Co (Fm-3m), (111) surface, 10.0 Å film by DFT-PBEsol → work function φ 5.17 eV [experiment: Co (fcc, Fm-3m): work function 5 eV]
Sr2Ag2In, (101) film, about 9 Å thick (on the ordered crystal's own axes) by HISS → work function φ 2.69 eV